Q: What does HSE06@PBE give for the (0001) surface of α-quartz GeO2 (P3221) (7.5 Å film)?
A: The calculated smallest direct gap is 4.801 eV.
In experiments on bulk GeO2 (hexagonal, quartz type, P3121), the band gap is 6.6 eV.

Q: What does HSE06@PBE give for PbSeO3 (P21/m)?
A: The calculated smallest direct gap is 3.941 eV.
When it is measured, the band gap is 3.17 eV.